Within hybrid DFT (HSE06), a Cu₈O₂₃Sr₁₆(1-10) slab (space group P-1, no. 2) (outermost layer Sr₈O₈, subsurface Cu₈O₇, from the bulk band edges) is found to have a CBM depth below vacuum of 0.55 eV.
Within DFT (r2SCAN), a Cu₃O₁₂Ta₂Ti₂(001) slab (space group C2/m, no. 12) (outermost layer 2 O, subsurface O, from the bulk band edges) is found to have a CBM depth below vacuum of 5.81 eV.
Within DFT (r2SCAN), the (311) surface of Ba2AlSbO6 (space group Fm-3m) (ending in half a plane of Sb over BaO3, from the bulk band edges) is found to have a CBM depth below vacuum of 3.06 eV.
Within DFT (r2SCAN), a B1 OZn(100) slab (outermost layer OZn, subsurface OZn, from the bulk band edges) is found to have a CBM depth below vacuum of 3.74 eV. In experiments on OZn (P63mc), the electron affinity is 4.17 eV (from conduction band minimum versus vacuum).